DFT results

Within r2SCAN+U, HfTi3O8 (P-4m2) is found to have a modulus of rigidity (G) of 53 GPa and an elastic modulus (E) of 146 GPa.

IrIn3 (Pnma) was studied in r2SCAN meta-GGA, where its modulus of rigidity (G) equals 41 GPa and its elastic modulus (E) equals 109 GPa.

TaCu5Nd2Ba4O14 (P4/mbm, #127) was studied in r2SCAN meta-GGA, where its modulus of rigidity (G) equals 58 GPa and its elastic modulus (E) equals 149 GPa.

TlCaReO5 (Cmcm) was studied in r2SCAN meta-GGA, where its modulus of rigidity (G) equals 18 GPa and its elastic modulus (E) equals 44 GPa.

Within DFT (PBEsol), Hf8NiC4S8 (P3m1, #156) is found to have a modulus of rigidity (G) of 37 GPa and an elastic modulus (E) of 97 GPa.

Within r2SCAN meta-GGA, GaAg2O3 (C2/m, #12) is found to have a modulus of rigidity (G) of 38 GPa and an elastic modulus (E) of 104 GPa.

Within r2SCAN+rVV10, NiBi2O4 (P2_1/c, #14) is found to have a modulus of rigidity (G) of 26 GPa and an elastic modulus (E) of 67 GPa.

rhombohedral Sn2K2O3 was studied in r2SCAN+rVV10, where its modulus of rigidity (G) equals 26 GPa and its elastic modulus (E) equals 63 GPa.